Simulation summary

crystal	symmetry	system	theory	result
Ba3RhO5	Immm, #71	-	r2SCAN	mean atomic volume 16.6 Å³/atom
Sc3Pt2In3	P-62m	-	r2SCAN	plasma energy ħω_p (r2SCAN) 4.24 eV; 300 K resistivity of 8-nm-wide square nanowires calculated with the r²SCAN functional 19.6 μΩ cm; Ziman resistivity ρ_e-ph at T = 77 K (r²SCAN) 5.37 μΩ cm; τ_Drude (300 K, r2SCAN) 9.1 fs; temperature coefficient of resistivity (TCR) due to electron-phonon scattering at 300 K, calculated with r2SCAN 0.355 % per K; resistivity anisotropy ρ_max/ρ_min 3.07
GaAl4Sb5	R3m	-	Meep, on r²SCAN+rVV10 with the gap of HSE06	wire-grid PER at 193 nm 14.0 dB; wire-grid transmittance T at λ = 193 nm 33 %
VNi5Cu2	I4/mmm, #139	(114) face, no spin	r2SCAN	work function Φ 5.04 eV
NbVO4	C2/m, #12	-	HSE06, on the structure from r²SCAN+U	high-frequency dielectric constant 4.60
Ba2ZnSb2	Ibam	temperature: 600, bands: hse06, doping: 19	r²SCAN's bands fitted to HSE06's (with spin-orbit coupling)	HSE06+SOC band gap of the bands used (negative for band overlap) 0.59 eV
YMoO3	Pnma	start: r²SCAN	DFT (r²SCAN)	E_g (r2SCAN starting point of G0W0) 1.69 eV
BiMnAlO5	Pbam	-	r²SCAN+U with the gap of HSE06, with independent particles	imaginary refractive index k of the film at 248 nm 0.85; refractive index n of the film at 248 nm 2.70